Computed values

At the r2SCAN+rVV10 level, a single Mo adatom on two layers of pseudomorphic Ag on Mo(110) (remark: the added element's arrangement is assumed) shows a dTS(ad–Ag), shortest, lowest-barrier hop of 2.77 Å, a height h at the TS of the most favorable hop, above the top atom of the clean surface of 2.25 Å, a Bader partial charge at the lowest-barrier hop's transition state of 0.36 e and an abs(μ_spin) on the adatom (Hirshfeld, easiest-hop saddle) of 4.68 μB.